First-principles data

PBE predicts that Si2GeO6 (space group C222) (remark: doubtful: it includes the strain energy of another functional's geometry) has an energy of mixing from SiO2 and GeO2 in the P6222 structure of 4.679 meV/atom.